compound	space group	system	theory	result
orthorhombic Al2Cu2FeHf2Pd	Pmm2	-	r²SCAN+rVV10	DOS near E_F (about ±0.4 eV) 0.430 states/eV per atom; maximum atom-resolved spin moment 1.961 Bohr magnetons
monoclinic AuMg6Pt5	P2/m	Sn_Mg (next to 2 Au, 4 Mg and 6 Pt), 1 out of 12	r²SCAN+SOC	DOS near E_F (about ±0.4 eV) 0.261 states/eV per atom
CaPd6Cu6	C2/m	neutral Cu-on-Pd antisite (site 3 of 3), 26-atom cell	HSE03	DOS near E_F (about ±0.4 eV) 0.241 states/eV per atom
rhombohedral Al2AsIn4N3P2	R3	-	DFT (LDA)	DOS near E_F (about ±0.4 eV) 0.284 states/eV per atom
Ti4Co7Ge3Si3	R3m	neutral Ti vacancy (12-fold site), 34-atom cell	DFT-PBEsol	DOS near E_F (about ±0.4 eV) 0.587 states/eV per atom
tetragonal Ba2CuGa7	P4mm	neutral V_Ga (site 3 of 5), 30-atom supercell	r²SCAN+SOC	DOS near E_F (about ±0.4 eV) 0.376 states/eV per atom
tetragonal AgNiSc2	P4/mmm	neutral Ag_Sc, 32-atom supercell	DFT-PBEsol	DOS near E_F (about ±0.4 eV) 0.730 states/eV per atom
hexagonal MoSiTa	P-62m	Mn_Mo, 1 out of 9	r²SCAN+rVV10	DOS near E_F (about ±0.4 eV) 0.319 states/eV per atom
rhombohedral Ca5S8Y3	R-3m	-	SOGGA11	DOS near E_F (about ±0.4 eV) 0.265 states/eV per atom
IrSn	P-3m1	Cd substituting for Ir, 1 in 18	DFT (r2SCAN)	DOS near E_F (about ±0.4 eV) 0.369 states/eV per atom
TiCu3	P63/mmc	Mn substituting for Cu, 1 in 18	r²SCAN+rVV10	DOS near E_F (about ±0.4 eV) 0.754 states/eV per atom
rhombohedral Au3CuSn3	R-3	-	HSEsol	DOS near E_F (about ±0.4 eV) 0.280 states/eV per atom